Formula & Symmetry & measured & Functional & Remark & Lattice constant a [Å] & Lattice constant c [Å] \\
\hline
1T-TiSe2 & P-3m1 & a = 3.533 Å & RPBE & it relaxed far from the starting structure & 3.587 & 8.261 \\
chalcopyrite CdSiAs2 & - & a = 5.884, c = 10.882 Å (chalcopyrite, 298 K) & AM05 & - & 5.883 & 10.978 \\